{"formula": "hexagonal Fe3Ni", "sg": "P63/mmc", "case": "(21-30)-oriented surface", "xc": "r²SCAN", "work function [eV]": 4.08}
{"formula": "rhombohedral Ba3LaO4", "sg": "R-3m", "case": "(01-18)-oriented surface", "xc": "r2SCAN+rVV10", "work function [eV]": 2.54}
{"formula": "monoclinic Mn2GaGe", "sg": "P21", "case": "(102)-oriented surface", "xc": "r²SCAN", "work function [eV]": 4.20}
{"formula": "tetragonal Hf4IrAg", "sg": "P4/mmm", "case": "(001)-oriented surface", "xc": "r²SCAN", "work function [eV]": 4.14}
{"formula": "Ba6Cd2Zn", "sg": "Fmmm", "case": "(153) surface", "xc": "r²SCAN", "work function [eV]": 2.40}
{"formula": "Y2Ni2Ga", "sg": "Immm", "case": "(112) surface, no spin", "xc": "r²SCAN", "work function [eV]": 3.50}
{"formula": "hexagonal Ta5N6", "sg": "P63/mcm", "case": "(0001)-oriented surface", "xc": "GGA-PBEsol", "work function [eV]": 3.68}
{"formula": "orthorhombic CaRhIn4", "sg": "Pmma", "case": "(012)-oriented surface", "xc": "r²SCAN", "work function [eV]": 4.00}
{"formula": "tetragonal Pd4Cu3Al2", "sg": "I4/mmm", "case": "(118)-oriented surface", "xc": "GGA-PBEsol", "work function [eV]": 4.65}
{"formula": "tetragonal CaZr2Ir2", "sg": "I4/mmm", "case": "(001)-oriented surface", "xc": "r²SCAN", "work function [eV]": 2.99}
{"formula": "tetragonal InSn3Te4", "sg": "P4/mmm", "case": "(111)-oriented surface", "xc": "r2SCAN+rVV10", "work function [eV]": 4.32}
{"formula": "In4Te", "sg": "I4/m", "case": "(501) surface", "xc": "r2SCAN+rVV10", "work function [eV]": 4.35}
{"formula": "trigonal TbAl2Si2", "sg": "P-3m1", "case": "(10-13)-oriented surface", "xc": "r2SCAN+rVV10", "work function [eV]": 4.25}
{"formula": "orthorhombic La2Pt4Cu3", "sg": "Cmce", "case": "(130)-oriented surface", "xc": "r²SCAN", "work function [eV]": 3.57}
{"formula": "Ta5Al3C", "sg": "P63/mcm", "case": "(11-22) surface", "xc": "r²SCAN", "work function [eV]": 4.24}
{"formula": "PtO", "sg": "P42/mmc", "case": "(001) surface", "xc": "r²SCAN", "work function [eV]": 5.73}
{"formula": "tetragonal BaSnSb2", "sg": "I4/mcm", "case": "(100)-oriented surface", "xc": "r2SCAN+rVV10", "work function [eV]": 4.53}
{"formula": "Ir2ZrSi", "sg": "Cmcm", "case": "(010) surface", "xc": "r²SCAN", "work function [eV]": 3.69}
{"formula": "orthorhombic Tb6Ni2Hg", "sg": "Immm", "case": "(101)-oriented surface, no spin", "xc": "r²SCAN", "work function [eV]": 3.42}
{"formula": "tetragonal CrAl3", "sg": "I4/mmm", "case": "(111)-oriented surface", "xc": "r²SCAN", "work function [eV]": 4.28}
{"formula": "PaZnGa", "sg": "P63/mmc", "case": "(11-20) surface", "xc": "r²SCAN", "work function [eV]": 3.76}
{"formula": "hexagonal Tb", "sg": "P63/mmc", "case": "(10-13)-oriented surface", "observed": "Tb (hcp, P63/mmc): work function = 3.09 eV (photoelectric)", "xc": "r2SCAN+rVV10", "work function [eV]": 3.14}
{"formula": "orthorhombic Hf2NbC3", "sg": "Immm", "case": "(130)-oriented surface", "xc": "r²SCAN", "work function [eV]": 3.55}
{"formula": "tetragonal Nb5Cu4Si4", "sg": "I4/m", "case": "(301)-oriented surface", "xc": "r²SCAN", "work function [eV]": 4.40}